Task: estimate the r2SCAN+rVV10 result for the etch step (*N)2Si(OH)2 + H2O(g) + NH3(g) → (*N)Si(OH)3 + *NH + NH3(g) (H2O breaking the Si-N back bond, with NH3 as the proton's relay; once the site has reacted with 1 H2O; the site also has a dative bond to *NH2) on β-Si3N4(0001) with 6.0 NH2 and 6.0 NH per nm² (1.50 nm² cell) (remark: this method missed its lab check on barriers; a barrierless path may exist; a higher saddle may lie on the way; a lower path may exist; other bonds change too; the saddle covers only a later part of the step; the saddle covers only part of the step).
Answer: reverse reaction barrier with the products still adsorbed 3.57 eV

Q: What does optB88-vdW//rev-vdW-DF2 give for the splitting of surface-bound MoO2Br2 into surface-bound MoOBr2 and one oxygen adatom on the molybdenum/silicon-terminated (110) face of tetragonal MoSi2 (remark: the same calculation in rev-vdW-DF2 missed its lab check; it probably has a faster way to split; no saddle, as the path falls straight to the products)?
A: The forward barrier on the proposed reaction coordinate, measured from the adsorbed reactant is 0.22 eV and the energy of the highest point on the proposed path relative to the gas-phase reactant is -3.76 eV.

Q: What does r2SCAN+rVV10 give for the etch reaction PbF2(s) + 2 H(Me2amd)(g) → Pb(Me2amd)2(g) + 2 HF(g) (Me2amd = N,N'-dimethylacetamidinate) of crystalline PbF2 in Fm-3m?
A: The ΔE_overall per atom removed is 3.05 eV.

Q: What does HISS give for O vacancy with 2 added H atoms near the amorphous HfO2/amorphous SiO2 interface (2.0 Å deep in a-HfO2, measured from interface 1) (remark: one site in one model; a metastable level in HSE06; the passivant doesn't stay bonded at the defect; the defect moves or rebonds away from this site; an unsure charge correction; the same calculation in HSE06 missed its lab check)?
A: The (+4/+3) charge transition level above the VBM of amorphous HfO2 is 4.95 eV and the (+3/+2) charge transition level above the VBM of amorphous HfO2 is 1.20 eV.

Q: What does PBE0-D3(BJ)/SMD//B3LYP-D4 with 12 explicit outer waters give for the aqueous half-reaction [WOF2(OH)(H2O)2] + e⁻ ⇌ [WF2(OH)3(H2O)]⁻ (remark: the method's mean absolute error on like measurements is 0.19 V)?
A: The E°_red (vs. SHE) is -1.13 V.

Task: estimate the PBE0-D4//rev-vdW-DF2 result for the sublimation 1/2 Ga2(C9H14N2)2(Me)2(s) → GaC10H17N2(g) (C9H14N2 has SMILES CC(C)(C)[N-]Cc1ccc[n-]1) (molecular solid, space group: C2/c, formula units per primitive cell: 4, packing: hypothetical, from the Al analog) (remark: the same calculation in rev-vdW-DF2 missed its lab check on differences between like compounds).
Answer: ΔE_sub (static, no vibrations) 170.4 kJ mol⁻¹ and sublimation enthalpy at 298 K, estimated as the static lattice energy magnitude minus 2RT 165.4 kJ mol⁻¹

Q: What does HSE06 on r2SCAN geometries give for an O atom (bonded to 1 In and 3 Zn; 3.15 Å from the defect) at interstitial H (charge +1; as a hydroxyl; nearest metals Zn at 2.3 Å, Zn at 2.4 Å, In at 2.7 Å, Zn at 2.9 Å and Zn at 3.2 Å) in amorphous In-Zn oxide (In:Zn = 1:3) (remark: such values missed their lab check; a learned potential made the glass; includes a lasting rearrangement of the glass)?
A: The ¹⁷O NMR quadrupolar coupling parameter C_Q is 2.16 MHz.

Task: estimate the HSE06 + transition-state theory with a kT/h prefactor result for a-La2O3/a-HfO2 interface with a nearby oxygen vacancy (1.3 Å into the amorphous HfO2 from interface 1, total charge +1, reaction: H in the O vacancy → the vacancy + H on a nearby anion) (remark: one path at one site in one model; the products have a lower arrangement; not checked against measurements).
Answer: log10 kr (s⁻¹, ZPE-corrected, T = 125 °C) 7.7 and log10 kr (s⁻¹, ZPE-corrected, T = 400 °C) 10.1

Q: What does RPBE//r2SCAN+rVV10 give for the reaction O-InMe2* + O → O-InOMe* + Me (ligand's substitution by a radical; following O-H* + InMe3 → O-InMe2* + CH4; the grafted In is bonded to one O and one OH of the surface) on hydroxylated bixbyite In2O3(111) with 3.4 bridging OH/nm² (lateral cell area of 1.78 nm²) (remark: not checked against measurements; no saddle was found)?
A: The overall activation energy, largest rise from any state to a later one, with desorption included is 0.00 eV.

Q: What does DFT-HSE06 give for the H_i-H_i associate in O4 Si1 Zr1 in I4_1/amd, no. 141 (charge -1, spin 1/2, about C1 symmetry, nucleus: Zr with 8 O at 2.19 to 2.33 Å and 1 H at 2.31 Å, with the most spin) (remark: hardly checked against measurements for such a metal; this charge is never the stable one; much of the isotropic part may be the PAW potential's error; the isotropic part is numerically unsure by about 3 MHz; the orbital term is left out, and may be large; the isotropic part lacks core polarization)?
A: The isotropic hyperfine parameter a for zirconium-91 is 117 MHz.

Q: What does DFT-r2SCAN give for a Zn atom (bonded to 5 O; 2.70 Å from the defect) at interstitial H (charge -1; as a hydroxyl; nearest metals Zn at 2.6 Å, Zn at 2.6 Å, Zn at 2.6 Å, Ga at 2.7 Å and Zn at 2.7 Å) in non-crystalline In–Ga–Zn oxide with [In]:[Ga]:[Zn] = 1:3:6 (remark: not checked against measurements; a learned potential made the glass; metals trap two of the electrons, and in HSE06 such forms are almost never as stable as charge +1; includes a lasting rearrangement of the glass; without the cell's charged background, about 0.2 eV higher per unit of positive charge; with the core hole its sign may differ)?
A: The Zn 1s binding energy shift in the initial-state approximation, relative to the Zn mean in the pristine film is 0.17 eV and the initial-state Zn 1s core-level binding energy shift relative to the same atom in the defect-free structure is 0.32 eV.

Q: What does HISS give for the B_C-Mg_Si associate in 4H-SiC (on the hexagonal site of Si and the quasi-cubic site of C, magnetic moment 2 μB at charge +1 and 1 μB at charge 0, metastable configuration at charge +1) (remark: one charge is never the lowest (negative U); such values missed their lab check)?
A: The ΔE_rel at q = +1, initial geometry q = 0 is 0.36 eV, the Huang–Rhys S of the final charge state +1 after a vertical transition at the geometry of charge state 0 is 5.9, the effective vibrational quantum ħΩ at charge +1 along the generalized coordinate Q between charge states +1 and 0 is 53 meV, the ΔE_rel at q = 0, initial geometry q = +1 is 0.44 eV, the Huang–Rhys S of the final charge state 0 after a vertical transition at the geometry of charge state +1 is 6.3 and the effective vibrational quantum ħΩ at charge 0 along the generalized coordinate Q between charge states +1 and 0 is 63 meV.

Task: estimate the r2SCAN with a full core hole result for the O atom (of those within 4 Å) whose 1s level changes most at an O vacancy (charge 0) in Ga2O3 in the amorphous phase (remark: such values missed their lab check; a learned potential made the glass; some sites include a lasting rearrangement of the glass).
Answer: O K-edge NEXAFS centroid position (528 to 548 eV, broadened by 1 eV, energy axis calibrated on the experimental ZnO peak, mean of 33 absorbing sites) 538.79 eV, lowest O K-edge XAS centroid among 33 sites (528–548 eV window, 1 eV broadening, aligned to the experimental peak of ZnO) 538.25 eV, centre of gravity of the oxygen K-edge X-ray absorption from 528 to 548 eV, with 1 eV broadening and the energy scale set by the measured ZnO peak, largest of 33 site values 539.21 eV, dispersion (1 s.d.) of oxygen K-edge X-ray absorption centroids across 33 sites 0.27 eV and normalized first moment of the O K-edge absorption spectrum over 528–548 eV (1 eV broadening, calibrated to the measured ZnO peak, 28-site average for O bound to 3 Ga) 538.80 eV

Task: estimate the r2SCAN+rVV10 result for the reaction O-TaCl3(OH)* + H2O → O-TaCl2(OH)2* + HCl (co-reactant's ligand exchange; following O-H* + TaCl5 → O-TaCl4* + HCl and then O-TaCl4* + H2O → O-TaCl3(OH)* + HCl; the grafted Ta is bonded to one O and one OH of the surface) on hydroxylated α-cristobalite SiO2(101) (single silanols, 4.9 OH/nm²) (lateral cell size 1.63 nm²) (remark: this method missed its lab check on barriers; no saddle was found).
Answer: Ea (from the adsorbed state) 1.21 eV and overall activation energy (maximum energy increase from any state to any later state, including desorption) 1.21 eV

Task: estimate the HISS result for amorphous In-Ga-O (In:Ga = 1:2) containing one interstitial O2 molecule (remark: a learned potential made the glass; not checked against measurements; it may sooner change its charge at most sites; a lower hop is often missed; one hop doesn't show how mobile it is; the sites that gave a value needn't be typical).
Answer: scatter (one standard deviation) among sites beside voids of the barrier for the easiest single jump of O2 to another position in charge state 0 0.95 eV

Q: What does DFT-HSE06 give for the B_Al defect in ordered Ga0.75Al0.25P in P-43m, no. 215 (alloy with ordered site occupancies)?
A: The nearest-neighbour B–P distance, charge state 0 is 2.06 angstrom and the displacement of B from the lattice site in charge state 0 is 0.01 angstrom.